Simulation summary

r2SCAN predicts that Hf2AlN MAX phase has a mean density of states in a window of roughly ±0.2 eV centred on EF of 0.332 states/eV per atom.